Simulation summary

[HSE06] NaGaAs (space group C2/m): shortest Na–neighbor distance in the first coordination shell = 2.940 Å, maximum first-shell bond length around sodium = 3.039 Å
[optB88-vdW] Li2ZnSnSTe3 (space group Cm): volume per atom = 29 Å3/atom